Computed values

- single C atom on free-standing h-BN (monolayer), divacancy: HSE06-D3(BJ) on r²SCAN+rVV10 geometries (remark: barely checked against measurements) lowest-energy-site energy relative to adsorption on the pristine layer -8.58 eV